First-principles data

- Ni8SnGe in C2/m, monoclinic, on the lattice of Pd8SnGe: DFT-HSE06 calculated bandgap energy 0.00 eV